CoSrO₂Br (Cmcm) by r2SCAN+U → me* along c 0.78 mₑ, electron effective mass along [100] 2.0 mₑ
UCs₃Cl₇ (Cm) by r2SCAN+U → total magnetic moment per atom 0.18 μ_B/atom